Simulation summary

At the r²SCAN level, NiCu<sub>3</sub> [Imm2, orthorhombic] shows a formation energy of 0.04 eV atom⁻¹.
At the r2SCAN+U+rVV10 level, PbHgMn2Cl8 [P2/m] shows a formation energy of -1.30 eV atom⁻¹.
According to r²SCAN, FePd<sub>2</sub> [I4/mmm, tetragonal] has a formation energy of -0.16 eV atom⁻¹.
At the r²SCAN level, Tl<sub>2</sub>UPuO<sub>6</sub> [Fm-3m, cubic] shows a formation energy of -2.60 eV atom⁻¹.
At the r²SCAN level, Lu<sub>2</sub>Zn<sub>17</sub> [P6<sub>3</sub>/mmc, hexagonal] shows a formation energy of -0.24 eV atom⁻¹.
According to r²SCAN, La<sub>2</sub>Mg<sub>4</sub>IrAg [Amm2, orthorhombic] has a formation energy of -0.36 eV atom⁻¹.
According to r2SCAN+rVV10, Rb<sub>2</sub>LiPdBr<sub>6</sub> [R-3m, rhombohedral] has a formation energy of -1.29 eV atom⁻¹.
At the r²SCAN level, Mg<sub>14</sub>ZnAl [P4/mmm, tetragonal] shows a formation energy of 0.01 eV atom⁻¹.
According to r2SCAN+rVV10, Ca<sub>4</sub>P [Pm-3m, cubic] has a formation energy of -0.56 eV atom⁻¹.
According to r2SCAN+rVV10, Mn2HfTe4 [C2/m] has a formation energy of -0.69 eV atom⁻¹.
At the r2SCAN+U level, Sr3CrNb2O9 [P-3m1] shows a formation energy of -3.14 eV atom⁻¹.
According to r2SCAN+rVV10, Cs3PrNd2Te6 [C2/m] has a formation energy of -1.69 eV atom⁻¹.